optB88-vdW//rev-vdW-DF2 predicts that cyclo[CCHCHCH(O)CHCH]_ad + O_ad → cyclo[CCCHCH(O)CHCH]_ad + OH_ad on the (10-15) surface of Ru (remark: not checked against measurements) has a reaction energy for separately adsorbed reactants and products of 0.39 eV.
r²SCAN gives Ge replacing N (Ge_{N}) in gallium nitride GaN (total magnetization (μB): 1 for q = 0, 0 for q = -1) (remark: such values missed their lab check) an emission FWHM at 0 K for electron capture in charge state 0 of 0.37 eV and a spectral width of the emission at T = 0 K (h⁺ capture, initial q = -1) of 0.35 eV.
HSE predicts that single missing O atom in a stack of amorphous ZrO2 between two Pt(111) electrodes (4-fold Zr-coordinated site in a-ZrO2, 7.7 Å from the electrode's outermost plane at interface 1, 9.9×10¹³ cm⁻²) (remark: one site in one model; the defect moves or rebonds away from this site; includes another atom's leaving its site; run without spin) has a stable charge state for EF at the electrode Fermi level of 2 e, an electron transfer to the electrode from the defect (QTAIM/Bader), number of electrons of 0.87 and a shortest Zr-Zr distance across the vacancy of 3.21 Å.
PBEsol (partly with r2SCAN force constants) + T-matrix and Boltzmann transport predicts that Fe replacing Ga (Fe_{Ga}) in rhombohedral zinc indium gallium oxide ZnInGaO4 (space group No. 160) (ordered structure, charge state +1, 4 unpaired electrons, phonon-carrier scattering neglected, directionally averaged) (remark: the same calculation in r2SCAN missed its lab check on dopants that give free carriers; the defect's scattering is probably a little low; leaves out scattering by the defect's spin or reorientation; the change in the bonds probably reaches beyond the atoms calculated; the real, disordered material conducts heat much less well) has a kL (300 K, defect conc. 1e17 cm⁻³) of 23.2 W/m·K, a lattice thermal conductivity (LTC) with 1 × 10^18 defects/cm^3 at T = 300 K of 23.2 W/m·K, a κ_lat(300 K) at a defect concentration of 1×10¹⁹ cm⁻³ of 23.1 W/m·K, a κL at 300 K with 1 × 10²⁰ defects/cm³ of 22.4 W/m·K and a lattice part of the thermal conductivity at 300 K with 1 × 10²¹ defects per cm³ of 18.3 W/m·K.
a collision-limit estimate on r2SCAN-D4//PBE0-D3(BJ) gives the gas-phase reaction W(O)Et4 → W(O)Et3 + Et (remark: not checked against measurements) an upper-limit estimate of log10(k∞ / s⁻¹) at T = 200 °C of 3.3, an upper-limit estimate of log10(k∞ / s⁻¹) at T = 300 °C of 6.4 and an upper-limit estimate of log10(k∞ / s⁻¹) at T = 400 °C of 8.6.
transition-state theory on RPBE//r2SCAN+rVV10 gives the reaction SiH3CH3(g) → SiH2CH3* + H* (dissociative adsorption; SiH2CH3 goes to the C atom and H to the Si atom) at an atom of a step's edge and a top atom bonded to it (bare C and bare Si) on otherwise hydrogen-covered (0001) face of 4H-SiC with bilayer steps (lateral cell area of 2.62 nm²) (remark: r2SCAN+rVV10 missed its lab check on barriers) a log10 of the reaction rate per free site in s⁻¹ from the gas at 1 Torr and 1100 °C of 0.3, a log10 of the reaction rate per free site in s⁻¹ from the gas at 1 Torr and 1350 °C of 0.6 and a log10 of the reaction rate per free site in s⁻¹ from the gas at 1 Torr and 1600 °C of 0.8.
optB88-vdW//rev-vdW-DF2 gives SiHI3* → SiI3* + H* on the Si-terminated NiSi2(111) surface (remark: not checked against measurements) a reaction energy for separately adsorbed reactants and products of -0.96 eV.
HSE gives N on O's site next to interstitial Cu in α-Al2O3 (space group R-3c) (in its lowest form at each charge) (remark: not checked against measurements) an Ω_rel at q = 0 of 12.5 Å^3, a strain derivative of the formation energy in charge state 0 under tensile biaxial strain in the (001) plane of -214 meV/%, a strain derivative of the defect formation energy for uniaxial stress along [100] (tensile strain positive), charge state 0, minimum over defect orientations of -89 meV/% and a strain sensitivity of the defect formation energy under [100] uniaxial tensile stress, signed maximum over orientations (q = 0) of -68 meV/%.
B2GP-PLYP-D3(BJ)//ωB97X-D3(BJ) gives dissociative electron ionisation of an isolated CuO2 molecule giving neutral CuO, O⁺ and 2 outgoing electrons (remark: not checked against measurements; the double hybrid and the other functionals disagree; a ground state's spin is unsure) a thermochemical reaction threshold ΔE(0 K) of 15.34 eV.
r2SCAN+rVV10 predicts that SiH3(NMe2) adsorbed on Si(111), with one H on each top Si atom (molecular adsorbate, areal density 0.87 nm⁻²) has an E_def,surf of 0.00 eV, an energy cost of distorting the adsorbate from its free geometry to its adsorbed geometry of 0.00 eV, an interaction energy of adsorbate and substrate frozen in their adsorbed geometries of -0.28 eV and a non-local van der Waals contribution to the adsorption energy of -0.22 eV.
B2GP-PLYP-D3(BJ)//ωB97X-D3(BJ) gives gaseous BMe3(OH2) (name: aquatrimethylboron) (remark: not checked against measurements; the ion is at best metastable) a negative-ion vertical detachment energy (ion made up of loosely held fragments) of 3.57 eV.
r2SCAN+rVV10 gives a substrate-free Hf0.5Zr0.5O2 film 8 cation layers thick, cut parallel to the (101) plane of the tetragonal P42/nmc crystal (Miller indices referred to a 3.6 × 3.6 × 5.2 Å cell, alternating Hf and Zr planes, clean surface) (remark: not checked against measurements) a mean bond distance from surface O to its 3 nearest-neighbor cations of 2.23 Å, an average q_Bader of surface O bound to 3 cations of -1.34 e, a mean bond distance from surface O to its 4 nearest-neighbor cations of 2.20 Å and an average q_Bader of surface O bound to 4 cations of -1.33 e.
LDA predicts that polar orthorhombic (Pca21) HfO2 with Ba on 3.12% of the cation sites and compensating vacancies on 1.56% of the O sites ((111) layer under equibiaxial strain of -1%, one Hf31BaO63 special quasi-random cell, domain-wall-free polarization reversal through the tetragonal phase) (remark: not checked against measurements) has a ferroelectric switching barrier of 82.3 meV per formula unit, an energy of the switched state referenced to the as-built state, dopants staying on the same sites of 60.9 meV per formula unit and a Psp (half the switching charge along c) of 53.6 μC cm⁻².
ωB97M-V//ωB97X-D3(BJ) gives gaseous BH(OiPr) (name: hydrido(isopropoxo)boron) a ΔE_relax (cation, neutral geometry → cation geometry) of -1.74 eV.
ωB97M-V/SMD//B3LYP-D4 with no outer waters gives the [Ce(HSO4)(H2O)7]2+ cation in aqueous media (square antiprismatic, doublet, ligand bound by 1 sulfuryl O, protonated at sulfuryl O; ligand, in any protonation state: sulfate) a Ce IAO atomic charge of 1.56 e, an intrinsic atomic orbital charge on the hydrogen sulfate ligand of -0.8 e, a mean IAO charge of the aqua ligands of 0.18 e, an IAO charge on the most positive H of 0.439 e and a Ce spin population of 1.01.
DD-PBE0 on r2SCAN geometries gives an extra Ca atom in OSG (SiCOH) with a methyl group on every Si (defect charge 0, energetically preferred site of each cell, arithmetic mean over cells) (remark: not checked against measurements; the glass is a bond-switching model) a formation energy with μ_Ca set to the energy of an isolated Ca atom of -1.38 eV.